Calculated properties

HSE06 on r2SCAN geometries run on amorphous InGaZnO4 of low density (5.53 g/cm³), In atom (with a share of the trapped electrons; neighbours O at 2.11, 2.25 and 2.32 Å; nearest metal Ga at 3.12 Å; 3.23 Å from the defect) at interstitial H (charge -1; as a hydroxyl; nearest metals Ga at 2.3 Å, Ga at 2.4 Å, Ga at 3.0 Å, Ga at 3.0 Å and Ga at 3.1 Å) (remark: such values missed their lab check, which had only other elements; a learned potential made the glass; metals trap two of the electrons, and in HSE06 such forms are almost never as stable as charge +1; includes a lasting rearrangement of the glass) finished: C_Q (e²qQ/h) of ¹¹⁵In = 223 MHz, quadrupole asymmetry parameter η = 0.82